Computed values

rev-vdW-DF2 gives PFO(ads) on Mo(110) a shortest O-Mo distance (adsorbate O, surface Mo) of 2.16 angstrom, a shortest P-Mo distance (adsorbate P, surface Mo) of 2.36 angstrom, an O–P bond length in the adsorbate of 1.66 angstrom and a P–F bond length in the adsorbate of 1.60 angstrom.